LDA run on Ti9NbZn2 (P4/mmm), Hf substituting for Ti (site 2 of 4), 1 in 18 (remark: doubtful: it includes the strain energy of another functional's geometry) finished: substitution energy E_sub = 0.2 eV
AM05 run on trigonal Ni-Ag-In-Bi compound Ni₂Ag₂In₅Bi (P3m1), gallium at the indium position (Ga(In)) (6-fold site), substituted fraction x = 1/15 (remark: doubtful: it includes the strain energy of another functional's geometry) finished: substitution energy E_sub = -0.2 eV
r²SCAN run on cubic francium silver gallium fluoride Fr₂AgGaF₆ (Fm3̄m), lead at the gallium position (Pb(Ga)), substituted fraction x = 1/4 (remark: doubtful) finished: substitution energy E_sub = 2.9 eV
r²SCAN run on CuAu-ordered CuInS₂ (P4̄m2), germanium at the indium position (Ge(In)), substituted fraction x = 1/8 finished: substitution energy E_sub = 1.8 eV
WC run on Cd4Zn4S7Se (P3m1), Cu substituting for Zn (site 3 of 4), 1 in 12 (remark: doubtful: it includes the strain energy of another functional's geometry) finished: substitution energy E_sub = 2.0 eV
MS-PBEl run on cubic vanadium aluminum carbide V₃Al₂C (P4₁32), cadmium at the aluminum position (Cd(Al)), substituted fraction x = 1/8 finished: substitution energy E_sub = 1.1 eV
MACE-MPA-0 (machine-learned potential) run on rhombohedral strontium palladium bismuth oxide SrPdBi₂O₆ (R3), copper at the palladium position (Cu(Pd)), substituted fraction x = 1/4 finished: substitution energy E_sub = 0.0 eV
MS1 run on rhombohedral titanium carbide Ti₈C₅ (R3̄m), germanium at the carbon position (Ge(C)) (site 3 of 3), substituted fraction x = 1/10 (remark: doubtful: it includes the strain energy of another functional's geometry) finished: substitution energy E_sub = 3.9 eV
OFR2 run on tetragonal Pt-Pd-Sn compound PtPd₉Sn₂ (P4/mmm), bismuth at the tin position (Bi(Sn)), substituted fraction x = 1/4 (remark: doubtful: it includes the strain energy of another functional's geometry) finished: substitution energy E_sub = 1.1 eV
GGA-PBEsol run on tetragonal Hg₂SiTe₄ (I4̄), boron at the silicon position (B(Si)), substituted fraction x = 1/5 finished: substitution energy E_sub = 1.3 eV
PET-MAD-S 1.6 (machine-learned potential) run on rhombohedral Ag-In compound Ag₅In (R3m), zinc at the indium position (Zn(In)), substituted fraction x = 1/4 finished: substitution energy E_sub = -0.3 eV
r2SCAN+D3(BJ) run on Bi2Te (P-3m1), Sb substituting for Bi (site 2 of 3), 1 in 24 finished: substitution energy E_sub = 0.4 eV
r²SCAN run on TiSn3S7Te (P3m1), Se substituting for S (site 2 of 7), 1 in 21 (remark: doubtful: it includes the strain energy of another functional's geometry) finished: substitution energy E_sub = 0.2 eV
GGA-PBEsol run on HP2-SiS₂, tellurium at the silicon position (Te(Si)) (site 2 of 3), substituted fraction x = 1/12 finished: substitution energy E_sub = 2.9 eV
HSE run on tetragonal LiCa₂NSe (P4/mmm), germanium at the nitrogen position (Ge(N)), substituted fraction x = 1/8 finished: substitution energy E_sub = 4.1 eV
GGA-PBEsol run on Sc2Hf3N4 (P-3m1), W substituting for Hf (3-fold site), 1 in 12 finished: substitution energy E_sub = 1.3 eV
r2SCAN+SOC run on tetragonal Ti-Ru-Al compound TiRuAl₅ (P4/mmm), zirconium at the titanium position (Zr(Ti)), substituted fraction x = 1/4 finished: substitution energy E_sub = -0.5 eV
MS-PBEl run on cubic Cu₃AsS₄ (P4̄3m), germanium at the sulfur position (Ge(S)), substituted fraction x = 1/16 (remark: doubtful: it includes the strain energy of another functional's geometry) finished: substitution energy E_sub = 1.1 eV
r2SCAN+D3(BJ)-ATM run on tetragonal Ti₃Nb₂C₂N₃ (I4/mmm), phosphorus at the nitrogen position (P(N)) (next to 2 Nb and 4 Ti), substituted fraction x = 1/15 finished: substitution energy E_sub = 3.0 eV
r²SCAN run on trigonal Mo₃SnS₆Se₂ (P3m1), nitrogen at the sulfur position (N(S)) (site 2 of 6), substituted fraction x = 1/18 (remark: doubtful: it includes the strain energy of another functional's geometry) finished: substitution energy E_sub = 2.2 eV
r2SCAN+rVV10 run on monoclinic Ta₃WS₇Se (Cm), iodine at the sulfur position (I(S)) (site 6 of 7), substituted fraction x = 1/21 finished: substitution energy E_sub = 0.5 eV
r2SCAN+SOC run on tetragonal calcium iridium copper nitride Ca₂IrCuN (P4/mmm), tin at the iridium position (Sn(Ir)), substituted fraction x = 1/6 (remark: doubtful: it includes the strain energy of another functional's geometry) finished: substitution energy E_sub = 2.0 eV
vdW-DF3-opt2 run on monoclinic tungsten aluminum oxide WAlO₄ (C2/m), tantalum at the aluminum position (Ta(Al)), substituted fraction x = 1/6 (remark: doubtful: it includes the strain energy of another functional's geometry) finished: substitution energy E_sub = 1.7 eV
r2SCAN+rVV10 run on tetragonal yttrium manganese boride YMn₂B₂ (I4/mmm), carbon at the boron position (C(B)), substituted fraction x = 1/10 finished: substitution energy E_sub = 0.2 eV
optB88-vdW run on monoclinic Y₄GeBi₂Te (P2/m), arsenic at the tellurium position (As(Te)), substituted fraction x = 1/4 (remark: doubtful: it includes the strain energy of another functional's geometry) finished: substitution energy E_sub = 0.1 eV
GGA-PBEsol run on Mo3Ni (Pm-3n), Pb substituting for Mo, 1 in 24 finished: substitution energy E_sub = 2.1 eV
OFR2 run on tetragonal Ta-Mo compound Ta₃Mo₂ (I4/mmm), lead at the molybdenum position (Pb(Mo)), substituted fraction x = 1/10 (remark: doubtful: it includes the strain energy of another functional's geometry) finished: substitution energy E_sub = 1.7 eV
r²SCAN run on hexagonal Sr-Cu-Bi compound SrCuBi (P6₃/mmc), cadmium at the copper position (Cd(Cu)), substituted fraction x = 1/8 finished: substitution energy E_sub = 0.5 eV
SevenNet-0 (machine-learned potential) run on orthorhombic yttrium platinum palladium germanide Y₂Pt₃PdGe₄ (C222), nickel at the platinum position (Ni(Pt)) (4-fold site), substituted fraction x = 1/9 finished: substitution energy E_sub = 0.5 eV
MACE-MPA-0 (machine-learned potential) run on ScAl2Si (P4/mmm), Sn substituting for Al, 1 in 16 finished: substitution energy E_sub = 0.8 eV
r²SCAN run on wurtzite-stannite Cu₂ZnSiSe₄, bismuth at the silicon position (Bi(Si)), substituted fraction x = 1/4 finished: substitution energy E_sub = 1.6 eV
GGA-PBEsol run on rhombohedral Y₈ZnAs₃Te₄ (R3̄m), silicon at the arsenic position (Si(As)), substituted fraction x = 1/6 finished: substitution energy E_sub = 1.6 eV